Formula; Space group; Case; Theory; Result
tetragonal Co₃Pt₂Pd; P4/mmm, No. 123; uniaxially strained by -1.6% along [110]; PBEsol; "a 2.639 Å; cell length c 11.03 Å; ρ 14.57 g/cc; avg. NN distance r_NN 2.601 Å; shortest bond length from Co to its first coordination sphere 2.599 Å; largest Co–ligand distance in the first coordination shell 2.640 Å"
hexagonal WTiS₂Te₂; P6̄m2, No. 187; external pressure of 6 GPa; PBE+D3(BJ); "a 3.186 Å; cell length c 12.85 Å; ρ 8.102 g/cc; avg. NN distance r_NN 2.577 Å; ⟨d⟩ from the Ti site to its 6 NNs 2.747 Å"
Ge2Sc2Te5; P-3m1; +0.75% uniaxial strain along [0001]; rev-vdW-DF2; "a 4.164 Å; cell length c 17.19 Å; ρ 5.619 g/cc; avg. NN distance r_NN 2.918 Å; shortest bond length from Te to its first coordination sphere 2.844 Å; largest Te–ligand distance in the first coordination shell 3.068 Å"
monoclinic ordered W₀.₇₅Mo₀.₂₅Se₀.₇₅Te₁.₂₅; Pm, No. 6; uniaxially strained by +1.6% along [010]; r2SCAN+D3(BJ); "a 6.158 Å; b-axis length 3.459 Å; cell length c 13.72 Å; ρ 8.665 g/cc; avg. NN distance r_NN 2.633 Å; shortest bond length from Se to its first coordination sphere 2.517 Å"
rhombohedral ordered CoGe₀.₂₅Si₀.₇₅; R3, No. 146; biaxial ε_∥ = +1%, (0001) plane; PBEsol; "a 6.334 Å; cell length c 7.674 Å; ρ 7.336 g/cc; avg. NN distance r_NN 2.318 Å; shortest bond length from Co to its first coordination sphere 2.310 Å; largest Co–ligand distance in the first coordination shell 2.775 Å"
orthorhombic Si₂P₂O; Cmc2₁, No. 36; biaxial ε_∥ = -1%, (001) plane; PBE; "a 10.00 Å; b-axis length 6.304 Å; cell length c 5.922 Å; ρ 2.386 g/cc; avg. NN distance r_NN 1.899 Å; shortest bond length from O to its first coordination sphere 1.683 Å"
CdZnTe2; R3m; -; PBEsol; "a 4.435 Å; cell length c 21.89 Å; ρ 5.785 g/cc; avg. NN distance r_NN 2.679 Å; shortest bond length from Te to its first coordination sphere 2.630 Å; largest Te–ligand distance in the first coordination shell 2.800 Å"
trigonal PtSeTe; P3m1, No. 156; uniaxially strained by +2% along [11̄00]; r2SCAN+D3(BJ); "a 3.956 Å; cell length c 5.052 Å; ρ 9.873 g/cc; avg. NN distance r_NN 2.604 Å; shortest bond length from Se to its first coordination sphere 2.583 Å; largest Se–ligand distance in the first coordination shell 2.607 Å"